The (100) surface plane of tetragonal Pr2CuO4 [I4/mmm] (5.9 Å thick film) was studied in PBEsol+DMFT, where its maximum PM-phase persistent d-shell moment equals 0.171 Bohr magnetons, its max. d-shell μ_inst equals 0.849 Bohr magnetons and its mass enhancement factor equals 1.024.
A neutral Se vacancy (site 1 of 2) in Cr4BiSe8 [R-3m] (26-atom cell) was studied in PBEsol+DMFT, where its maximum PM-phase persistent d-shell moment equals 3.325 Bohr magnetons and its max. d-shell μ_inst equals 3.537 Bohr magnetons.